Computed values

r²SCAN run on ReRb3O4 [Imm2, orthorhombic], -1.2% strain applied along the [001] axis finished: median energy of the optical transitions = 7.289 eV, energy relative to the unstrained cell = 0.410 meV/atom, uniaxial stress, positive in tension = -0.378 GPa
PBEsol run on Y3O4At [P4/mmm], on the lattice of La3O4At finished: median energy of the optical transitions = 6.219 eV